First-principles data

formula  space group  system  theory  result
Li2TeCl6  P-31m  -  r2SCAN+D4  net magnetization 0.00 μB per atom
CrCoGe  P63/mmc  -  r2SCAN  formation energy from the elements -0.08 eV per atom
Ga2SiTe  I-42d  -  HSEsol  net magnetization 0.00 μB per atom
HfZr2N3  P-3m1  (10-12) surface  r2SCAN  WF 2.14 eV
CaHf2OsIr2  P-3m1  -  r2SCAN  modulus of elasticity in shear 76.8 GPa; Young's modulus 201 GPa
Ca5In3  I4/mcm  -  r2SCAN  mass density 3.44 g/cc; energy relative to competing phases 26 meV per atom; energy of cohesion 2.67 eV per atom; DOS at the Fermi level 0.72 per eV per atom
Ti2Fe3Ge  P63/mmc  -  r2SCAN  average formation energy E_f for a vacancy set 2.48 eV
BaZrN2  P4/nmm  -  r2SCAN  net magnetization 0.00 μB per atom
rubidium carbodiimide  C2/m  -  r2SCAN  modulus of elasticity in shear 10 GPa; Young's modulus 26 GPa
Zn2SiSe4  I-4  elements: metals  r2SCAN+rVV10  energy cost of the most favourable interchange of two atoms of different species 1.32 eV
MgHg2Se3  Imm2  -  r2SCAN+rVV10  mean atomic volume 27.9 Å^3/atom
InAl3Te4  P63mc  -  HSE06  calculated band gap E_g 1.39 eV
Ag2ZnSnSeS3  Cm  neutral Se vacancy  r2SCAN+rVV10  vacancy-induced change in total magnetic moment 0.00 μ_B
NaLi6Au5  Immm  (1 0 1) slab  r2SCAN  WF 2.86 eV
Ba7CaBi16O48  P-31m  -  HSE06  calculated SOC-corrected band gap 2.80 eV
SrNbO3  Pnma  -  r2SCAN  mass density 5.80 g/cc; energy relative to competing phases -1 meV per atom; energy of cohesion 6.43 eV per atom; DOS at the Fermi level 0.26 per eV per atom